Computed values

LaBiNb2O8 in P2
functional: DFT (r2SCAN)
volume: 13.5 A^3/atom